With transition-state theory with Eckart tunneling on PW6B95-D3(BJ)//ωB97X-D3(BJ), we obtain for the gas-phase formation of Mo(CH₃O)₃F₃ and HF from Mo(CH₃O)₂F₄ and CH₃OH by protonolysis (remark: the same calculation in ωB97M-V missed its lab check on rates) a log10 of the bimolecular rate constant in cm³/(molecule·s) at 100 °C (high-pressure limit) of -21.3, a log10 of the bimolecular rate constant in cm³/(molecule·s) at 200 °C (high-pressure limit) of -20.0, a log10 of the bimolecular rate constant in cm³/(molecule·s) at 300 °C (high-pressure limit) of -19.1 and a log10 of the bimolecular rate constant in cm³/(molecule·s) at 400 °C (high-pressure limit) of -18.4.

With transition-state theory with Eckart tunneling on PBE0-D3(BJ)//ωB97X-D3(BJ), we obtain for the gas-phase formation of Ti(CH₃O)₃F and HF from Ti(CH₃O)₂F₂ and CH₃OH by protonolysis (remark: the same calculation in ωB97M-V missed its lab check on rates) a log10 of the bimolecular rate constant in cm³/(molecule·s) at 100 °C (high-pressure limit) of -17.9, a log10 of the bimolecular rate constant in cm³/(molecule·s) at 200 °C (high-pressure limit) of -17.3, a log10 of the bimolecular rate constant in cm³/(molecule·s) at 300 °C (high-pressure limit) of -16.8 and a log10 of the bimolecular rate constant in cm³/(molecule·s) at 400 °C (high-pressure limit) of -16.5.

Calculations on the bimolecular gas-phase abstraction step CH₃ + Nb(CH₃)₃Cl₂ → CH₄ + Nb(CH₂)(CH₃)₂Cl₂ with transition-state theory with Eckart tunneling on PW6B95-D3(BJ)//ωB97X-D3(BJ) (remark: not checked against measurements) yield a log10 of the bimolecular rate constant in cm³/(molecule·s) at 100 °C (high-pressure limit) of -15.4, a log10 of the bimolecular rate constant in cm³/(molecule·s) at 200 °C (high-pressure limit) of -14.9, a log10 of the bimolecular rate constant in cm³/(molecule·s) at 300 °C (high-pressure limit) of -14.5 and a log10 of the bimolecular rate constant in cm³/(molecule·s) at 400 °C (high-pressure limit) of -14.2.

With transition-state theory with Eckart tunneling on CCSD(T)//ωB97X-D3(BJ), we obtain for the gas-phase ligand exchange via proton transfer HfCl₄ + CH₃C(O)OH → Hf(CH₃C(O)O)Cl₃ + HCl (remark: the same calculation in ωB97M-V missed its lab check on rates; overstated, as the saddle lies below the reactants; its basis overbinds saddles with such heavy atoms, so the barrier is probably too low) a log10 of the bimolecular rate constant in cm³/(molecule·s) at 100 °C (high-pressure limit) of -13.3, a log10 of the bimolecular rate constant in cm³/(molecule·s) at 200 °C (high-pressure limit) of -13.5, a log10 of the bimolecular rate constant in cm³/(molecule·s) at 300 °C (high-pressure limit) of -13.6 and a log10 of the bimolecular rate constant in cm³/(molecule·s) at 400 °C (high-pressure limit) of -13.7.

Calculations on the gas-phase reaction Hf(MeCp)2(CH3)2 + cyclo[NHSiH2NHSiH2] → Hf(NHSiH2NHSiH2(cyclo[C(CH3)CHCHCHCH]))(MeCp)(CH3)2 (second reactant: a molecular model of a silazane ring of two Si; surface modeled: silicon nitride) with transition-state theory with Eckart tunneling on r²SCAN-D4//ωB97X-D3(BJ) (remark: not checked against measurements; a structure keeps a stray imaginary mode; a lower saddle may exist) yield a log10 of the bimolecular rate constant in cm³/(molecule·s) at 100 °C (high-pressure limit) of -33.5, a log10 of the bimolecular rate constant in cm³/(molecule·s) at 200 °C (high-pressure limit) of -29.9, a log10 of the bimolecular rate constant in cm³/(molecule·s) at 300 °C (high-pressure limit) of -27.5 and a log10 of the bimolecular rate constant in cm³/(molecule·s) at 400 °C (high-pressure limit) of -25.8.

With transition-state theory with Eckart tunneling on r²SCAN-D4//ωB97X-D3(BJ), we obtain for the bimolecular gas-phase abstraction step SiCl₃ + SiF₄ → SiCl₃F + SiF₃ a log10 of the bimolecular rate constant in cm³/(molecule·s) at 100 °C (high-pressure limit) of -30.3, a log10 of the bimolecular rate constant in cm³/(molecule·s) at 200 °C (high-pressure limit) of -26.8, a log10 of the bimolecular rate constant in cm³/(molecule·s) at 300 °C (high-pressure limit) of -24.5 and a log10 of the bimolecular rate constant in cm³/(molecule·s) at 400 °C (high-pressure limit) of -22.9.

With transition-state theory with Eckart tunneling on PW6B95-D3(BJ)//ωB97X-D3(BJ), we obtain for the gas-phase protolysis Si(OCH3)4 + HBr → SiBr(OCH3)3 + CH3OH (remark: the same calculation in ωB97M-V missed its lab check on rates) a log10 of the bimolecular rate constant in cm³/(molecule·s) at 100 °C (high-pressure limit) of -23.7, a log10 of the bimolecular rate constant in cm³/(molecule·s) at 200 °C (high-pressure limit) of -21.6, a log10 of the bimolecular rate constant in cm³/(molecule·s) at 300 °C (high-pressure limit) of -20.1 and a log10 of the bimolecular rate constant in cm³/(molecule·s) at 400 °C (high-pressure limit) of -19.1.

Calculations on the gas-phase oxygen transfer Rh(C2H4)2(acac) + N2O → RhO(C2H4)2(acac) + N2 (acac: acetylacetonate) with transition-state theory with Eckart tunneling on r²SCAN-D4//ωB97X-D3(BJ) (remark: the same calculation in ωB97M-V missed its lab check on rates; needs a change of spin, so may be far slower; a far lower saddle may exist) yield a log10 k (k in cm³ molecule⁻¹ s⁻¹, 100 °C, triplet path, high-pressure limit) of -34.8, a log10 k (k in cm³ molecule⁻¹ s⁻¹, 200 °C, triplet path, high-pressure limit) of -30.0, a log10 k (k in cm³ molecule⁻¹ s⁻¹, 300 °C, triplet path, high-pressure limit) of -26.9 and a log10 k (k in cm³ molecule⁻¹ s⁻¹, 400 °C, triplet path, high-pressure limit) of -24.7.